Computed values

At the PBE+D3(BJ) level, a neutral W vacancy in NbWSSe3 [P3m1] (24-atom cell) shows an electronic density of states near the Fermi level (within about 0.4 eV) of 0.696 states/eV per atom.

According to DFT (LDA), ordered ZnS0.5Se0.5(010) [No. 8] (d_slab = 7.8 Å) has an ionisation energy of 6.1 eV.

According to DFT-PBEsol, a neutral hafnium monovacancy in HfMoPb2S4 [No. 187] (32-atom simulation cell) has a mean radial displacement of the defect's first coordination shell (positive outward) of -0.085 Å and a maximum displacement of a host atom from its unrelaxed position of 0.178 Å.

At the DFT (LDA) level, an isolated sheet of ordered Hf0.5Zr0.5Se2 [No. 11] (2 monolayers) shows an ionisation energy of 5.6 eV.

At the PET-OMat-S+D3(BJ) (machine-learned potential) level, O2SrZn(001) [No. 62] (d_slab = 16.9 Å) shows a γ_surf of 1.3 J/m2.

According to DFT-PBEsol, Si4TaTi [No. 22] has a volume of 14 Å³ per atom.

At the LAK level, a neutral tellurium monovacancy in Sb2Se2Te [No. 166] (35 atoms per supercell, pure elements as reference) (remark: doubtful: it includes the strain energy of another functional's geometry) shows an E_f of 0.8 eV.

According to WC, the (010) surface of NiAl3 [P21/m] (8.6 Å film) (remark: doubtful) has an electronic density of states near the Fermi level (within about 0.2 eV) of 0.346 states/eV per atom.